Simulation summary

Within HSE06, the point defect Co$_\text{i}$ in Ge (germanium) (at the measured lattice, charge +1, spin 1, about Td symmetry, nucleus: Co with 10 Ge at 2.52 to 2.85 Å, part of the defect and with the most spin) (remark: transition-metal guests' couplings missed their lab check; the orbital term is left out, and may be large) is found to have an isotropic HFC a$_{iso}$ for cobalt-59 of -117 MHz and a ⁵⁹Co dipolar hyperfine term A$_{dip}$ (A$_∥$ = A$_{iso}$ + 2A_dip) of 0.00 MHz.